1. GeO8Si2Ti in No. 156, at a pressure of 15 GPa: r2SCAN change in volume -9.417 %
2. antifluorite K2O in Fm-3m: PBEsol (remark: without LO-TO splitting) highest zone-center phonon frequency 206 cm-1
3. CuRb5Se3 in No. 189: r2SCAN mean electron effective mass 0.29 m_e
4. AgGeHf in No. 189, at a pressure of 2 GPa: PBEsol density of states within about 0.2 eV of the Fermi level 0.615 states/eV per atom
5. BaSrZr2O6 in P4/mmm, P4/mmm order with 67% unlike pairs: WC (remark: doubtful: it includes the strain energy of another functional's geometry) energy relative to the Fm-3m order -1.521 meV/atom
6. AgLiSn in No. 194: PBE formation energy -0.24 eV/atom
7. AsLiMn in No. 129: r2SCAN net magnetic moment 0.00 μB/atom
8. N5Sc4Y in No. 166, +0.5% uniaxial strain parallel to [0001]: PBEsol lattice constant a 3.216 Å, lattice constant c 39.62 Å, density 4.756 g/cm³, mean distance to the nearest neighbour 2.269 Å, shortest distance from Y to its first shell of neighbours 2.358 Å, longest distance from Y to its first shell of neighbours 2.358 Å
9. Al2GaO6Sc in No. 146, biaxially strained by -2.25% in the (0001) plane: PBEsol mean electron effective mass 0.46 m_e
10. MoSSe in No. 187: SevenNet-l3i5+D3(BJ) (machine-learned potential) lowest optical phonon at the zone centre (negative if imaginary) 16.88 cm⁻¹
11. Ga5AlN6 in R3: r2SCAN volume 11.2 Å³/atom
12. rock-salt FNa in No. 225, -1% uniaxial strain parallel to [110]: PBE lowest optical phonon at the zone centre (negative if imaginary) 221.5 cm⁻¹
13. Ge6SiSn in No. 156: GFN1-xTB (tight binding) volume 24.9 Å³/atom
14. Mo3S8W in No. 25: LDA (remark: doubtful: it includes the strain energy of another functional's geometry) formation energy -1.07 eV/atom
15. AgCu3Ni2Sn2 in No. 38, biaxially strained by +3% in the (010) plane, cell otherwise fixed: optB86b-vdW density of states within about 0.2 eV of the Fermi level 0.491 states/eV per atom
16. GaIn2O6Sc in No. 187: r2SCAN elastic constant C33 277.1 GPa, elastic constant C44 82.25 GPa, Poisson's ratio (Hill average) 0.327, longitudinal speed of sound in a polycrystal 6.800 km/s, transverse speed of sound in a polycrystal 3.452 km/s, elastic Debye temperature 500.9 K